{"formula": "TaV2MoSe6", "sg": "R3", "xc": "PBE", "crystallographic density Dx [g/cm3]": 7.094, "mean nearest-neighbour distance [Å]": 2.534, "cell parameter a [Å]": 6.242, "unit cell dimension c [Å]": 17.74, "average Se-site bond length (4 nearest neighbors) [Å]": 2.562}